First-principles data

According to MACE-MPA-0 (machine-learned potential), YScTa2N4O2 (Cm) (remark: doubtful) has a ΔE_mix vs. Ima2 YTaN2O and Ima2 ScTaN2O of 5.817 meV per atom.